Calculated properties

| Formula | Symmetry | Theory | Average distance from K to its 6 nearest neighbors [Å] | Average distance from Cs to its 6 nearest neighbors [Å] |
|---|---|---|---|---|
| Cs2KLa3S6 | C2/m | DFT-PBEsol | 3.401 | 3.437 |